Relaxed structures from a DFT study of these cases:
- the reaction AlCl3* + TMEDA(g) → AlCl3(TMEDA)* (TMEDA = tetramethylethylenediamine) at a top Al atom (originally bonded to 3 O) on bare amorphous Al2O3
- the reaction AlCl3(TMEDA)* + 3 H* (on O) → Al vacancy holding 3 H + AlCl3(TMEDA)(g) (TMEDA = tetramethylethylenediamine) at a top Al atom (originally bonded to 3 O) on bare amorphous Al2O3
- the reaction Al* + 3 HCl(g) + TMEDA(g) → Al vacancy holding 3 H + AlCl3(TMEDA)(g) (TMEDA = tetramethylethylenediamine) at a top Al atom (originally bonded to 3 O) on bare amorphous Al2O3
- a top Al atom (originally bonded to 3 O) carrying 3 Cl (the surface has 3 H on its O atoms) on bare amorphous Al2O3
- a top Al atom (originally bonded to 3 O) carrying 3 Cl and 1 TMEDA (the surface has 3 H on its O atoms; TMEDA = tetramethylethylenediamine) on bare amorphous Al2O3

They can include metastable forms and reference structures, such as a clean host or a free molecule. Learned potentials proposed many of the starting structures, and made any amorphous part.

A slab (Al36C6Cl3H25N2O57), relaxed in r2SCAN+rVV10 with the first 52 atoms held:
129
Lattice="10.3634 0 0 -0.0736 10.699 0 0 0 30" pbc="T T F"
H 0.559 4.656 6
H 9.607 0.713 6.199
H 5.632 10.403 6.731
O 0.467 5.129 6.829
O 9.748 10.666 6.761
H 9.216 6.821 7.071
O 5.081 10.394 7.52
H 5.85 3.325 7.611
H 1.074 0.032 7.696
O 8.667 6.339 7.703
O 9.895 2.857 7.856
O 7.309 9.059 7.923
O 7.394 1.112 8.008
O 5.21 2.731 8.013
O 2.407 3.369 8.13
Al 9.449 4.684 8.081
Al 1.776 5.05 8.104
O 2.843 6.349 8.106
Al 8.641 10.293 8.097
O 1.708 0.529 8.281
Al 1.059 2.227 8.485
Al 5.694 1.061 8.626
O 7.882 4.029 8.639
O 9.609 8.793 8.656
Al 8.473 2.212 8.85
Al 5.698 9.097 8.78
Al 8.071 7.672 8.858
O 3.776 9.044 9.201
Al 3.864 3.176 9.336
O 0.419 4.942 9.326
O 9.387 0.712 9.424
Al 3.141 7.388 9.432
O 4.031 1.361 9.509
O 6.329 7.542 9.528
Al 2.936 10.63 9.5
O 5.972 10.427 9.972
Al 6.879 4.149 10.114
O 0.801 2.328 10.245
O 5.134 4.168 10.174
Al 10.305 8.272 10.16
O 1.593 7.613 10.329
O 9.011 7.104 10.36
O 7.605 2.534 10.503
O 2.728 4.054 10.619
Al 0.226 0.58 10.739
O 4.096 6.629 10.674
Al 0.954 4.024 10.781
O 1.936 10.629 10.955
O 7.274 5.504 11.122
Al 5.875 6.843 11.183
O 9.971 9.604 11.252
Al 4.009 4.947 11.604
Al 5.93 10.159 11.725
Al 8.92 6.016 11.808
O 10.17 4.645 11.938
Al 8.035 1.869 12.05
Al 1.843 7.181 12.072
O 9.747 1.315 12.179
O 6.261 8.402 12.208
H 5.319 3.183 12.483
O 0.095 7.324 12.533
O 7.268 0.362 12.624
O 4.36 3.387 12.601
O 5.259 5.822 12.592
O 4.423 10.605 12.638
Al 2.521 10.348 12.654
O 2.431 5.652 12.777
O 2.788 8.491 12.806
Al 10.026 9.009 12.901
O 7.112 2.971 13.026
O 2.225 1.451 13.411
O 0.893 10.109 13.482
O 8.609 5.577 13.635
Al 0.396 1.151 13.685
Al 10.017 4.504 13.719
Al 3.48 2.545 13.858
Al 6.952 8.414 13.875
O 8.562 9.095 13.857
O 10.155 2.835 14.13
Al 5.344 5.886 14.288
Al 4.899 0 14.423
Al 7.961 0.104 14.402
Al 6.375 2.809 14.568
Al 2.306 5.676 14.616
Al 3.088 8.249 14.553
O 4.869 1.777 14.674
O 6.677 6.957 14.763
O 6.354 9.872 14.758
O 3.067 3.945 14.91
O 3.875 6.636 14.87
O 9.561 0.648 14.965
O 0.686 5.076 15.021
O 6.184 4.508 15.051
O 1.649 7.406 15.065
O 3.575 9.771 15.113
H 0.718 7.578 15.228
Al 7.752 5.52 15.254
O 7.471 1.73 15.407
Al 9.152 2.358 15.534
H 2.811 3.722 15.818
O 8.787 4.172 16.006
Cl 9.264 6.994 16.441
Al -0.009 4.881 16.708
H 4.992 7.044 16.845
Cl 0.463 2.472 17.071
H 4.815 4.748 17.097
H 6.439 7.92 17.37
Cl 2.1 5.408 17.465
C 5.765 7.097 17.607
N 6.52 5.835 17.655
H 6.082 3.772 17.829
C 5.573 4.735 17.872
H 8.049 3.908 18.417
H 5.28 7.293 18.575
H 7.977 6.855 18.711
H 5.072 4.838 18.847
C 7.404 5.939 18.82
N 9.789 4.976 18.866
H 9.955 7.109 18.872
C 8.319 4.744 19.061
H 10.032 2.952 19.459
H 1.157 3.916 19.468
C 10.198 6.259 19.501
H 0.91 6.242 19.647
C 0.092 3.925 19.684
H 6.773 6.072 19.715
H 8.192 4.418 20.098
H 9.701 6.357 20.472
H 10.293 4.152 20.743
